MgCu2-type SrAl2 in Fd-3m, r2SCAN structure; PBEsol + Boltzmann transport with a constant mean free path (remark: the same calculation in r2SCAN missed its lab check); ordinary Hall coefficient R_0 in the weak-field limit at 295 K (negative for electron-like carriers) 3.98 ×10⁻¹⁰ m³/C
SrZn2 in Imma, r2SCAN structure, axes a < c < b; HSE06 + Boltzmann transport with a constant relaxation time (remark: the same calculation in r2SCAN missed its lab check on Hall coefficients for a constant mean free path; a component's sign depends on the scattering that is assumed); initial slope dρ_H/dB of the ordinary Hall resistivity for B ∥ a at 295 K (negative if electron-like) -3.22 ×10⁻¹⁰ m³/C; ordinary Hall coefficient R_0 at 295 K in a weak field parallel to b (negative for electron-like carriers) 4.32 ×10⁻¹⁰ m³/C; R_H (ordinary, B → 0, B ∥ c, T = 295 K, negative if electron-like) 4.12 ×10⁻¹⁰ m³/C; orientationally averaged weak-field ordinary Hall coefficient at 295 K 1.74 ×10⁻¹⁰ m³/C
cubic Laves phase Ni2Y, relaxed using the r2SCAN functional; PBEsol + Boltzmann transport with a constant mean free path (remark: the same calculation in r2SCAN missed its lab check; the mean Hall coefficient's sign depends on the scattering that is assumed); ordinary Hall coefficient R_0 in the weak-field limit at 295 K (negative for electron-like carriers) -1.75 ×10⁻¹⁰ m³/C
intermetallic LuRhIn in Pnma, orthorhombic, structure optimized with r2SCAN, axes chosen so that c > a > b; LAK + Boltzmann transport with a constant mean free path (remark: the same calculation in r2SCAN missed its lab check; so anisotropic that a polycrystal's value can lie far from the mean); initial slope dρ_H/dB of the ordinary Hall resistivity for B ∥ a at 295 K (negative if electron-like) 4.29 ×10⁻¹⁰ m³/C; ordinary Hall coefficient R_0 at 295 K in a weak field parallel to b (negative for electron-like carriers) 2.60 ×10⁻¹⁰ m³/C; R_H (ordinary, B → 0, B ∥ c, T = 295 K, negative if electron-like) 2.52 ×10⁻¹⁰ m³/C; orientationally averaged weak-field ordinary Hall coefficient at 295 K 3.13 ×10⁻¹⁰ m³/C
La4C2Br5 in Immm, r2SCAN structure, axes a < b < c; r2SCAN+SOC + Boltzmann transport with a constant relaxation time (remark: the same calculation in r2SCAN missed its lab check on Hall coefficients for a constant mean free path; without dispersion, so weakly bound layers or chains may lie too far apart; a component's sign depends on the scattering that is assumed; may not be converged; so anisotropic that a polycrystal's value can lie far from the mean; numerically unsure, as it hardly conducts in one direction); initial slope dρ_H/dB of the ordinary Hall resistivity for B ∥ a at 295 K (negative if electron-like) -78.3 ×10⁻¹⁰ m³/C; ordinary Hall coefficient R_0 at 295 K in a weak field parallel to b (negative for electron-like carriers) -18.4 ×10⁻¹⁰ m³/C; R_H (ordinary, B → 0, B ∥ c, T = 295 K, negative if electron-like) -23.6 ×10⁻¹⁰ m³/C; orientationally averaged weak-field ordinary Hall coefficient at 295 K -40.1 ×10⁻¹⁰ m³/C
ScNiP in Pnma, r2SCAN structure, axes b < a < c; LAK + Boltzmann transport with a constant relaxation time (remark: the same calculation in r2SCAN missed its lab check on Hall coefficients for a constant mean free path; its Fermi surface is small, so slight doping could change this greatly; the mean Hall coefficient's sign depends on the scattering that is assumed; so anisotropic that a polycrystal's value can lie far from the mean); initial slope dρ_H/dB of the ordinary Hall resistivity for B ∥ a at 295 K (negative if electron-like) -413 ×10⁻¹⁰ m³/C; ordinary Hall coefficient R_0 at 295 K in a weak field parallel to b (negative for electron-like carriers) 150 ×10⁻¹⁰ m³/C; R_H (ordinary, B → 0, B ∥ c, T = 295 K, negative if electron-like) 447 ×10⁻¹⁰ m³/C; orientationally averaged weak-field ordinary Hall coefficient at 295 K 61.2 ×10⁻¹⁰ m³/C
Ni2ZrSn in Fm-3m, r2SCAN structure; r2SCAN+SOC + Boltzmann transport with a constant mean free path (remark: the same calculation in r2SCAN missed its lab check); ordinary Hall coefficient R_0 in the weak-field limit at 295 K (negative for electron-like carriers) 3.29 ×10⁻¹⁰ m³/C
ScRh3C in Pm-3m, r2SCAN structure; LAK + Boltzmann transport with a constant relaxation time (remark: the same calculation in r2SCAN missed its lab check on Hall coefficients for a constant mean free path; its Fermi surface is small, so slight doping could change this greatly); ordinary Hall coefficient R_0 in the weak-field limit at 295 K (negative for electron-like carriers) 150 ×10⁻¹⁰ m³/C
CaRh6As4 in P-6m2, r2SCAN structure; r2SCAN+SOC + Boltzmann transport with a constant mean free path (remark: the same calculation in r2SCAN missed its lab check); initial slope dρ_H/dB of the ordinary Hall resistivity for B ∥ a at 295 K (negative if electron-like) -0.927 ×10⁻¹⁰ m³/C; R_H (ordinary, B → 0, B ∥ c, T = 295 K, negative if electron-like) 2.75 ×10⁻¹⁰ m³/C; orientationally averaged weak-field ordinary Hall coefficient at 295 K 0.300 ×10⁻¹⁰ m³/C
MgAu2Ga in P63/mmc, r2SCAN structure; r2SCAN + Boltzmann transport with a constant mean free path (remark: this method missed its lab check; so anisotropic that a polycrystal's value can lie far from the mean); initial slope dρ_H/dB of the ordinary Hall resistivity for B ∥ a at 295 K (negative if electron-like) 4.17 ×10⁻¹⁰ m³/C; R_H (ordinary, B → 0, B ∥ c, T = 295 K, negative if electron-like) 0.877 ×10⁻¹⁰ m³/C; orientationally averaged weak-field ordinary Hall coefficient at 295 K 3.07 ×10⁻¹⁰ m³/C
intermetallic SrCu in P6_3/mmc, hexagonal, relaxed using the r2SCAN functional; PBEsol + Boltzmann transport with a constant relaxation time (remark: the same calculation in r2SCAN missed its lab check on Hall coefficients for a constant mean free path; without dispersion, so weakly bound layers or chains may lie too far apart); initial slope dρ_H/dB of the ordinary Hall resistivity for B ∥ a at 295 K (negative if electron-like) -3.28 ×10⁻¹⁰ m³/C; R_H (ordinary, B → 0, B ∥ c, T = 295 K, negative if electron-like) 1.91 ×10⁻¹⁰ m³/C; orientationally averaged weak-field ordinary Hall coefficient at 295 K -1.55 ×10⁻¹⁰ m³/C
L21 MgNi2Sn, relaxed using the r2SCAN functional; PBEsol + Boltzmann transport with a constant mean free path (remark: the same calculation in r2SCAN missed its lab check); ordinary Hall coefficient R_0 in the weak-field limit at 295 K (negative for electron-like carriers) 0.607 ×10⁻¹⁰ m³/C